First-principles data

Q: What does DFT-HSE06 give for CrGeON (Pmc2<sub>1</sub>, No. 26)?
A: The optical dielectric constant is 9.37, the optical refractive index is 3.06, the birefringence Δn is 1.533, the reflectivity below the band gap is 0.258 and the electronic polarizability α<sub>e</sub> is 9.54 Å³ per formula unit.

Task: estimate the DFT-r2SCAN result for Sn2Nb2O7 (C2/m).
Answer: optical dielectric constant 5.75, ionic part of the relative permittivity 41.0, optical refractive index 2.40, birefringence Δn 0.105, reflectivity below the band gap 0.169 and electronic polarizability α<sub>e</sub> 23.0 Å³ per formula unit

Q: What does DFT-HSE06 give for strontium bromapatite (Sr<sub>5</sub>(PO<sub>4</sub>)<sub>3</sub>Br)?
A: The optical dielectric constant is 2.82, the optical refractive index is 1.68, the birefringence Δn is 0.009, the reflectivity below the band gap is 0.064 and the electronic polarizability α<sub>e</sub> is 28.1 Å³ per formula unit.

Task: estimate the r²SCAN and HSE06 result for BaAg(CO<sub>3</sub>)<sub>2</sub> (C2/c, No. 15).
Answer: optical dielectric constant 4.64, ionic part of the relative permittivity 7.77, optical refractive index 2.15, birefringence Δn 0.840, reflectivity below the band gap 0.134 and electronic polarizability α<sub>e</sub> 16.9 Å³ per formula unit